Simulation summary

compound; space group; case; functional; nearest-neighbor Cd-Se distance (charge state 0) [angstrom]; Δr(Cd) from the lattice site, q = 0 [angstrom]; nearest-neighbor Cd-Se distance (charge state -1) [angstrom]; Δr(Cd) from the lattice site, q = -1 [angstrom]; nearest-neighbor Cd-Se distance (charge state -2) [angstrom]; Δr(Cd) from the lattice site, q = -2 [angstrom]
cristobalite-like GeSe2; I-42d; Cd on Ge's site; r²SCAN+rVV10; 2.51; 1.69; 2.59; 0.11; 2.63; 0.03
2H-molybdenum diselenide; -; cadmium replacing molybdenum; DFT-HSE06; 2.69; 0.17; 2.69; 0.09; 2.68; 0.09